DFT results

Calculations on a (100) film of PdAu2Sn6 (about 10 Å thick (on the ordered crystal's own axes), with Pb for the outermost Sn) with PBEsol (remark: doubtful) yield a DOS within ~0.2 eV of E_F of 0.528 states/eV per atom.
Calculations on the (110) face of Cu2MgSiS2Se2 in Fmm2, no. 42 (film thickness 11.0 Å) with LDA yield a computed lowest direct band-gap energy E_dir of 1.033 eV.
Calculations on the (100) surface of Rb2VCl3F in Immm (10.5 Å film) with r2SCAN+D3(BJ)-ATM (remark: not the ground state) yield a net magnetic moment μ of 0.43 Bohr magnetons per atom.
Calculations on SnHf3O8 in P-43m, no. 215 with MACE-MPA-0 (machine-learned potential) yield a volume per atom of 11.3 Å3/atom.
With PBEsol, we obtain for a neutral O vacancy (3-fold site) in LiO2 in P21/c (24-atom cell, O-rich) a formation energy of 0.74 eV.
With r2SCAN, we obtain for the Fe_Cr defect (site 2 of 2) in chrome carbide in Cmcm, no. 63 (1 out of 18) a DOS within ~0.4 eV of E_F of 0.765 states/eV per atom.
With r2SCAN, we obtain for BiCsN in C2/m, no. 12 a unit-cell edge length a of 9.467 Å, a unit-cell edge length b of 5.488 Å, a cell parameter along the c axis of 9.158 Å, a volumetric mass density of 5.193 g/cm³, a mean distance to the closest neighbouring atom of 2.524 Å and a β angle of the conventional unit cell of 106.9 deg.
Calculations on the neutral C_Mo defect in MoTa2Si2C5 in P3m1, no. 156 (supercell size: 40 atoms) with r2SCAN yield a DOS within ~0.4 eV of E_F of 0.347 states/eV per atom.